GaSn₂Bi intermetallic (space group P4/mmm)
functional: r2SCAN+rVV10
per-atom electron population of the occupied Ga(4s) states: 1.7
occupied Ga 4s band center relative to the Fermi level: -4.84 eV
per-atom electron population of the occupied Ga(4p) states: 1.6
occupied Ga 4p band center relative to the Fermi level: -4.07 eV
per-atom electron population of the occupied Sn(5s) states: 1.7
occupied Sn 5s band center relative to the Fermi level: -6.50 eV

SrAg₆Sn₆ intermetallic (space group Immm)
functional: r2SCAN
per-atom electron population of the occupied Ag(4d) states: 9.8
occupied Ag 4d band center relative to the Fermi level: -5.31 eV
per-atom electron population of the occupied Sn(5s) states: 1.7
occupied Sn 5s band center relative to the Fermi level: -7.19 eV
per-atom electron population of the occupied Sn(5p) states: 2.9
occupied Sn 5p band center relative to the Fermi level: -3.13 eV

Au₃Sb₂F₁₈ (space group P2₁/c)
functional: r2SCAN+rVV10
per-atom electron population of the occupied F(2p) states: 5.6
centre of gravity of the occupied F 2p states with respect to the top of the valence band: -3.38 eV

WPd₄Au intermetallic (space group Pmmm)
functional: r2SCAN
per-atom electron population of the occupied W(5d) states: 4.7
occupied W 5d band center relative to the Fermi level: -3.12 eV
per-atom electron population of the occupied Pd(4d) states: 9.3
occupied Pd 4d band center relative to the Fermi level: -3.12 eV
per-atom electron population of the occupied Au(5d) states: 9.7
occupied Au 5d band center relative to the Fermi level: -4.25 eV